First-principles data

We ran LDA on ZnSiN2 (R3m) (remark: without LO-TO splitting) and found that its highest optical phonon frequency at Γ is 1011 cm⁻¹.

When ordered GaTe0.5Se0.5 (Cm) is calculated with LDA, the V/N is 26 Å^3/atom.